Simulation summary

γ-molybdenum monocarbide [P-6m2], substitutional Nb impurity at the Mo site, 1-in-18 replacement
functional: MACE-MPA-0 (machine-learned potential)
substitution energy: -0.35 eV